Computed values

Q: What does r²SCAN on HSE06 geometries give for Mn replacing Ga next to Be replacing Ga in GaN (charge -1, spin 2, about Cs symmetry, nucleus: Ga with 4 N at 1.92 to 1.96 Å, 3.23 Å from the atom with the most spin, mean of 2 alike)?
A: The C$_Q$(⁶⁹Ga) is -5.55 MHz and the spin-up minus spin-down electron count in the atom's Voronoi cell is 0.009 electrons.